Calculated properties

Crystal	Space group	Theory	Remark	Magnetic moment [μB per atom]
AlDyCaO₄	I4mm, no. 107	r²SCAN	4f moments left out	0.00
CaYO₄B	R32, no. 155	r²SCAN	-	0.00
AlLiO₂	P4₁2₁2, no. 92	r²SCAN	-	0.00
CuLa₂CsSe₄	Cmcm, no. 63	r2SCAN+rVV10	-	0.00
orthorhombic NbO₅P	Pnma, no. 62	r²SCAN	-	0.00
InRb₃As₂	Ibam, no. 72	r2SCAN+rVV10	-	0.00
TiPbTeO₆	P312, no. 149	r²SCAN	-	0.00
AgCuSe	Cmcm	HSE	-	0.00
Fe₂Sc₂Ge₂C	C2/m, no. 12	r²SCAN	-	0.00
Mg4RhPd3	Im-3m	r²SCAN	-	0.00
USrO₄	Cmmm, no. 65	r²SCAN	-	0.00
NaOH·2H₂O	Pmm2, no. 25	r2SCAN+rVV10	-	0.00
NbSrO₃	P4/mbm, no. 127	r²SCAN	-	0.00
YN₃H₆	R3c, no. 161	r²SCAN	-	0.00
IrZn2	Cmcm	r²SCAN	-	0.00
RuNb₂	P3̄m1, no. 164	r²SCAN	-	0.00
LiCeGe	P-62m	r²SCAN	the magnetic order is undecided	0.00
cubic HfPbO₃	Pm3̄m, no. 221	r2SCAN+rVV10	-	0.00
PbBrCl	R3̄m, no. 166	r²SCAN	-	0.00
LuCsS₂	P6₃/mmc, no. 194	r²SCAN	-	0.00
olivine-type MgCaGeO₄	-	r²SCAN	-	0.00
YCa₂AgS₄	Cmmm, no. 65	r²SCAN	-	0.00
MnSiP2	I-42d	r2SCAN+rVV10	-	0.00
B4 MgS	-	r²SCAN	-	0.00
SiSe	Cmcm, no. 63	vdW-DF-cx	-	0.00
MnNi₃O₄	Pmmm, no. 47	r2SCAN+U	-	0.00
NaLiSn2Cl6	R3	r²SCAN	-	0.00
AuCa₂PBr₂	P6₃/mmc, no. 194	r²SCAN	-	0.00
Ir₂MgLi	Imm2, no. 44	r²SCAN	-	0.00
B20 RhGe	P2₁3, no. 198	r²SCAN	-	0.00
In₂CoHf₆	P6̄2m, no. 189	r²SCAN	-	0.00
RhLaP	P6₃/mmc, no. 194	r²SCAN	-	0.00